Calculated properties

- reaction AlH(CH3)2* → AlH(CH3)* + CH3* on Al-terminated RuAl(100) precovered with 11.2 CO per nm², surface cell area 1.07 nm²: optB88-vdW//rev-vdW-DF2 (remark: the same calculation in rev-vdW-DF2 missed its lab check on clean surfaces' barriers; the layer rearranges into a higher form than its reference, and a lower one may exist; an adsorbed state may be short-lived; the barrier may be too low, as DFT didn't follow the whole path) reverse activation barrier from the separately adsorbed products 1.18 eV
- H2(ads) → 2 H(ads) on Mo(321) covered with 3.0 (CH3)3CN nm⁻², surface cell area 1.67 nm²: r2SCAN+rVV10//rev-vdW-DF2 (remark: the same calculation in rev-vdW-DF2 missed its lab check on clean surfaces' barriers; the layer has a lower arrangement that the search missed; the layer rearranges into a higher form than its reference, and a lower one may exist; the search may have missed a lower arrangement of the layer; the top lies below the separated reactants or products) reverse activation barrier from the separately adsorbed products 1.68 eV, energy of the transition state relative to the gas-phase reactant -0.29 eV
- step Si3H8* + F* → SiH3SiH2SiH2* + HF* on Si-terminated TaSi2(10-12) at a pre-existing F coverage of 15.7 per nm², surface cell area 1.53 nm²: r2SCAN+rVV10//rev-vdW-DF2 (remark: the same calculation in rev-vdW-DF2 missed its lab check on clean surfaces' barriers; the surface itself rearranges; the layer rearranges into a lower form than its reference; the layer has a lower arrangement that the search missed; the barrier may be far too high, as the path may not begin at the reactant's lowest pose; the layer rearranges into a higher form than its reference, and a lower one may exist; the search may have missed a lower arrangement of the layer; may include a further rebuilding of the surface) reverse activation barrier from the separately adsorbed products 1.84 eV
- reaction SiH3CH3* → SiH2CH3* + H* on Ru/Si-terminated CsCl-type RuSi(110) precovered with 14.4 Si per nm², surface cell area 0.97 nm²: rev-vdW-DF2 (remark: this method missed its lab check on clean surfaces' barriers; the surface itself rearranges) reverse activation barrier from the separately adsorbed products 1.15 eV
- reaction HCOOH* → CHOH* + O* on Ru(10-15) precovered with 2.2 TMM per nm², 1.35 nm² cell, tmm: trimethylenemethane: optB88-vdW//rev-vdW-DF2 (remark: the same calculation in rev-vdW-DF2 missed its lab check on clean surfaces' barriers; the layer rearranges into a lower form than its reference; the layer has a lower arrangement that the search missed; counts from the reactant's rearranged layer; the search may have missed a lower arrangement of the layer) reverse activation barrier from the separately adsorbed products 1.41 eV
- conversion of adsorbed O3 to adsorbed O2 plus adsorbed oxygen on Rh(211) covered beforehand by 1.7 hfac per nm², 1.78 nm² cell, hfac: hexafluoroacetylacetonate: RPBE//rev-vdW-DF2 (remark: the layer has a lower arrangement that the search missed; the search may have missed a lower arrangement of the layer) reverse activation barrier from the separately adsorbed products 2.40 eV, energy of the transition state relative to the gas-phase reactant -2.30 eV
- reaction SiH2Cl2* → SiH2Cl* + Cl* on Si-terminated PtSi(011) (axes b < a < c) precovered with 3.8 CH2CHCH2 per nm², surface cell area 1.58 nm²: RPBE//rev-vdW-DF2 (remark: the barrier may be too high, as the path starts above the reactants' lowest state; the layer rearranges into a higher form than its reference, and a lower one may exist) reverse activation barrier from the separately adsorbed products 1.83 eV, energy of the transition state relative to the gas-phase reactant 1.79 eV, energy of the transition state less that on the clean surface, both relative to the gas 0.90 eV
- the reaction N2O* → NO* + N* on Ir(111) precovered with 3.1 acac per nm², 1.61 nm² cell, acac: acetylacetonate: r2SCAN+rVV10//rev-vdW-DF2 (remark: the same calculation in rev-vdW-DF2 missed its lab check on clean surfaces' barriers; the layer rearranges into a lower form than its reference; the layer has a lower arrangement that the search missed; the barrier may be far too high, as the path may not begin at the reactant's lowest pose; the search may have missed a lower arrangement of the layer) reverse activation barrier from the separately adsorbed products 1.74 eV